First-principles data

Q: What does GGA-PBEsol give for polar orthorhombic (Pca21) ZrO2 with Ce on 6.25% of the cation sites ((001) film at +2% biaxial strain, one quasi-random Zr30Ce2O64 cell, uniform polarization reversal with oxygen crossing the cation planes, through Pbcm) (remark: not checked against measurements)?
A: The transition-state energy for polarization switching, relative to the initial polar state is 140.9 meV per formula unit, the energy difference between the reversed and initial states at fixed dopant positions is -0.1 meV per formula unit and the P_s along c (ΔP/2) is 71.3 μC/cm².

Q: What does harmonic transition-state theory on RPBE//rev-vdW-DF2 give for the reaction CH3Cl* → CH3* + Cl* on Cu(111) (remark: the reactant is unbound in this method, so this means little)?
A: The log₁₀ of the forward rate constant k_f (s⁻¹) at 200 °C is 5.4, the log₁₀ of the forward rate constant k_f (s⁻¹) at 300 °C is 6.9 and the log₁₀ of the forward rate constant k_f (s⁻¹) at 400 °C is 7.9.

Q: What does LDA on r²SCAN+rVV10 geometries give for Fe in place of Hf at the 180° domain wall on (010) in polar orthorhombic (Pca21) Hf0.5Zr0.5O2 (with the tetragonal pattern reversed and the polar layers in register, which is locally Pbca, cations ordered in planes that alternate along c, charge -1, defect at (0, 0, 0) of the non-polar parent's cell, one defect per 53 Å² of wall) (remark: not checked against measurements; uncorrected for its images' field, which can attract the wall)?
A: The domain-wall binding energy of the defect (positive = bound) is 0.002 eV and the magnitude of the defect energy difference between the two domains is 0.001 eV.

Q: What does GGA-PBEsol give for Mg/W(211) (single adatom)?
A: The shortest adatom–W bond length at the saddle point of the hop with the lowest activation energy is 2.83 angstrom, the adatom height at the transition state of the easiest hop, relative to the clean surface's outermost atom is 1.65 angstrom, the Bader charge at the saddle point for the most favorable hop is 1.13 e and the adatom local spin magnetic moment, magnitude, by Hirshfeld analysis at the saddle of the minimum-barrier hop is 0.00 μB.

Task: estimate the r²SCAN on r²SCAN+rVV10 geometries result for a surface Pd atom (bonded to 9 Pd, and to Cl of the adsorbate; level with the adsorbate-free surface's top heavy atom; one of 3 alike) beside reacted ClF3 (split into Cl (on Pd) and 3 × F (on Pd)) on Pd(111) (clean surface) (coverage 0.95 per nm²) (remark: other products may be lower).
Answer: Q_Bader of Pd (ground state) 0.11 e, Pd Bader charge (core-hole state, incl. hole charge) 0.27 e and range of initial-state Pd 3d5/2 core-level shifts among like atoms (max − min) 0.06 eV

Task: estimate the rev-vdW-DF2 result for substitutional Pt replacing one Ti atom at a depth of 4.2 Å beneath the TiN(100) surface (remark: this method missed its lab check on pure metals).
Answer: substitution energy of Pt for Ti relative to bulk Pt and bulk Ti 7.55 eV

Q: What does r²SCAN+rVV10 give for one Kr atom in amorphous LaAlO3 (at one cell's bottleneck, centred 1.93 Å from the nearest atom of the undisturbed glass, closest contact Kr to O 2.66 Å, at the transition state) (remark: a learned potential made the glass; bonds of the glass change)?
A: The Bader charge on Kr is 0.01 e, the maximum atomic displacement of the glass is 0.91 angstrom, the energy cost of deforming the glass is 1.46 eV and the residual E_strain (gas removed) is 0.21 eV.

Q: What does r²SCAN with semicore states give for an In atom (bonded to 5 O at 2.10 to 2.25 Å) in amorphous indium zinc oxide with an atomic In:Zn ratio of 1:2 (defect-free, quenched sample 4) (remark: such values missed their lab check, which had only other elements; a learned potential made the glass)?
A: The ¹¹⁵In C_Q is 116 MHz.